Simulation summary

| Crystal | Symmetry | Case | Functional | Remark | Result |
|---|---|---|---|---|---|
| unmodified RuAl (110) surface | - | ordered monolayer of the phosphonic acid C12H27O3P (R-PO(OH)2 → RPO3H* + ½ H2, R = dodecyl), 3.99 molecules per nm², 1 per cell | r2SCAN+rVV10 on rev-vdW-DF2 geometries | not checked against measurements; r2SCAN+rVV10's magnetism here may be an artefact | ΔE_rxn per molecule (vs uncoated surface + gas, negative if favourable) -2.79 eV; bare-substrate work function 4.81 eV |
| tungsten (W) | Im-3m, #229 | Mn impurity on the (110) surface, unreconstructed, with the step along [1-11], on the vicinal (5 4 -1) surface with terraces 11.6 Å wide, one Mn per 8.2 Å of step | GGA-PBEsol | the same calculation in r2SCAN+rVV10 missed its lab check | terrace-to-step segregation energy (lowest-energy site on each, positive for enrichment at steps) 0.30 eV; change in step energy per unit length on moving Mn from the terrace to the step -36 meV/Å; log10 of the step-to-terrace site occupancy ratio (most stable site of each, dilute Boltzmann estimate at 25 °C) 5.0; log10 of the step-to-terrace site occupancy ratio (most stable site of each, dilute Boltzmann estimate at 200 °C) 3.1; log10 of the step-to-terrace site occupancy ratio (most stable site of each, dilute Boltzmann estimate at 400 °C) 2.2 |
| Al vacancy near the Si3N4/polar-Al0.25Ga0.75N interfaces | - | 3.9 Å into the Al0.25Ga0.75N from interface 2, the N face, (000-1), of Al0.25Ga0.75N against Si3N4, at a site bonded to 4 N | TASK | one site in one model; a nearby site is lower; a lower state of another sort isn't counted; the defect moves or rebonds away from this site; not converged with the cell's size; the same calculation in HSE06 missed its lab check | defect transition level (-2/-3) above EV of Al0.25Ga0.75N 1.94 eV |
| amorphous In-Ga-Zn oxide (In:Ga:Zn = 3:1:1) | - | O atom (bonded to 2 In and 1 Ga; 3.87 Å from the defect) at interstitial H (charge -1; as a hydroxyl; nearest metals Ga at 2.5 Å, In at 2.6 Å, In at 2.6 Å, Ga at 2.6 Å and In at 3.1 Å) | LAK on r2SCAN geometries | such values missed their lab check; a learned potential made the glass; metals trap two of the electrons, and in HSE06 such forms are almost never as stable as charge +1 | C_Q (e²qQ/h) of ¹⁷O 4.88 MHz |